Computed values

Q: What does HSE06 on r²SCAN+rVV10 geometries give for a Pca2_1 Hf0.5Zr0.5O2 (011) slab in vacuum (8 cation layers) (polar axis c, Hf and Zr in alternate planes, with 1 × (O replaced by NH) on each face per 37 Å² cell, faces named by its polarization as cut) (remark: not checked against measurements; the film left that phase as it relaxed, and what it became depends on the search; rough, as the bare film leaves this phase)?
A: The reaction energy relative to the bare film per O replaced by NH, with NH3 consumed and H2O released (negative if favorable) is 1.151 eV.

Q: What does PBEsol on r²SCAN+rVV10 geometries give for a Pca2_1 HfO2 (011) slab in vacuum (8 cation layers) (polarization along c, fluorine substituted for oxygen 2:1 on both surfaces, 1 O replaced per surface per 37 Å² cell) (remark: not checked against measurements; includes the effect of the field from its faces' net charge; it may have no barrier to the lower form; rough, as the bare film leaves this phase; only metastable)?
A: The E(products) − E(reactants) per O replaced by 2 F when the clean slab reacts with HF and liberates H2O is -1.889 eV.

Task: estimate the LDA on r²SCAN+rVV10 geometries result for a Pca2_1 ZrO2 (001) slab in vacuum (6 cation layers) (polar axis along c, 4 H2O adsorbed on each surface and 1 H⁺ transferred from the positive to the negative surface per 27 Å² cell) (remark: not checked against measurements; rough, as the bare film leaves this phase).
Answer: H2O uptake energy per cell with respect to the clean slab (negative values favor uptake) -12.279 eV

Task: estimate the HSE06 on r²SCAN+rVV10 geometries result for a freestanding (0001)-oriented film of wurtzite ZnO (P63mc, 2 cation layers thick) (2×2 cell, with 1 × (O²⁻ added on the positive face and O²⁻ taken off on the negative face) per 36 Å² cell, faces named by its polarization as cut) (remark: not checked against measurements; the film left that phase as it relaxed, and what it became depends on the search; the phase may yet survive in DFT; rough, as the bare film leaves this phase).
Answer: energy change relative to the bare film per pair of surface charges added (negative = favorable) -0.060 eV

Q: What does LDA on r²SCAN+rVV10 geometries give for a free-standing (0001) film of 4 cation layers cut from wurtzite (P63mc) AlN (2×2 cell, with 1 × (N³⁻ added on the positive face and N³⁻ taken off on the negative face) per 33 Å² cell) (remark: not checked against measurements; unsure, as the film's gap is nearly or fully closed in r2SCAN+rVV10; rough, as the bare film leaves this phase)?
A: The energy change relative to the bare film per pair of surface charges added (negative = favorable) is 4.688 eV.